CH3NH* -> CH3N* + H* on γ-TiAl(110) with Al termination was studied in harmonic transition-state theory on RPBE//rev-vdW-DF2, where its log10 k_fwd (s⁻¹) at 200 °C equals 3.7, its log10 k_fwd (s⁻¹) at 300 °C equals 5.4, its log10 k_fwd (s⁻¹) at 400 °C equals 6.5 and its log10 of the reverse rate constant in s⁻¹ at 300 °C, per site at unit coverages equals 1.7.
the reaction NH* → H* + N* on Ni-terminated δ-Ni2Si(100) (axes b < a < c) was studied in harmonic transition-state theory on rev-vdW-DF2 (remark: this method missed its lab check on barriers), where its log10 k_fwd (s⁻¹) at 200 °C equals -0.4, its log10 k_fwd (s⁻¹) at 300 °C equals 2.0, its log10 k_fwd (s⁻¹) at 400 °C equals 3.8 and its log10 of the reverse rate constant in s⁻¹ at 300 °C, per site at unit coverages equals 5.5.
the splitting of adsorbed SiBrCH3 into adsorbed SiCH3 and one bromine adatom on the silicon-terminated (10-11) plane of hexagonal MoSi2 was studied in harmonic transition-state theory on rev-vdW-DF2 (remark: this method missed its lab check on barriers; the surface itself rearranges; no saddle, as the path falls straight to the products), where its log10 k_fwd (s⁻¹) at 200 °C equals 12.1, its log10 k_fwd (s⁻¹) at 300 °C equals 12.1, its log10 k_fwd (s⁻¹) at 400 °C equals 12.1 and its log10 of the reverse rate constant in s⁻¹ at 300 °C, per site at unit coverages equals 7.2.
Within harmonic transition-state theory on optB88-vdW//rev-vdW-DF2, the reaction CH3OH* + O* → CH3O* + OH* on the Ru(0001) surface (remark: the same calculation in rev-vdW-DF2 missed its lab check on barriers) is found to have a log10 of the forward rate constant in site⁻¹ s⁻¹ at 200 °C and unit coverages of 8.6, a log10 of the forward rate constant in site⁻¹ s⁻¹ at 300 °C and unit coverages of 9.3, a log10 of the forward rate constant in site⁻¹ s⁻¹ at 400 °C and unit coverages of 9.7 and a log10 of the reverse rate constant in s⁻¹ at 300 °C, per site at unit coverages of 9.8.
the dissociation of adsorbed SiH3 into adsorbed SiH2 and H on Ni/Si-terminated NiSi(010) (b < a < c setting) was studied in harmonic transition-state theory on r²SCAN+rVV10//rev-vdW-DF2 (remark: the same calculation in rev-vdW-DF2 missed its lab check on barriers; a pose with a barely broken bond is lower), where its log10 k_fwd (s⁻¹) at 200 °C equals 9.1, its log10 k_fwd (s⁻¹) at 300 °C equals 9.7 and its log10 k_fwd (s⁻¹) at 400 °C equals 10.1.
the elementary step WOBr* + * → WBr* + O* on W(110) was studied in harmonic transition-state theory on RPBE//rev-vdW-DF2 (remark: further bonds break past the saddle), where its log10 k_fwd (s⁻¹) at 200 °C equals -1.2, its log10 k_fwd (s⁻¹) at 300 °C equals 1.2, its log10 k_fwd (s⁻¹) at 400 °C equals 2.9 and its log10 of the reverse rate constant in s⁻¹ at 300 °C, per site at unit coverages equals 0.8.
Within harmonic transition-state theory on rev-vdW-DF2, the elementary step SiF2I2* → SiF2I* + I* on the Ru/Si-terminated (110) surface of RuSi in the CsCl structure type (remark: this method missed its lab check on barriers; an adsorbed state has a lower form, perhaps behind a barrier; it probably has a faster way to split) is found to have a log10 k_fwd (s⁻¹) at 200 °C of 11.5, a log10 k_fwd (s⁻¹) at 300 °C of 11.9 and a log10 k_fwd (s⁻¹) at 400 °C of 12.1.
Within harmonic transition-state theory on r²SCAN+rVV10//rev-vdW-DF2, the reaction NH* + O* → OH* + N* on Si-terminated ZrSi2(021) (axes c < a < b) (remark: the same calculation in rev-vdW-DF2 missed its lab check on barriers) is found to have a log10 of the forward rate constant in site⁻¹ s⁻¹ at 200 °C and unit coverages of 1.5, a log10 of the forward rate constant in site⁻¹ s⁻¹ at 300 °C and unit coverages of 3.5, a log10 of the forward rate constant in site⁻¹ s⁻¹ at 400 °C and unit coverages of 4.9 and a log10 of the reverse rate constant in s⁻¹ at 300 °C, per site at unit coverages of 8.2.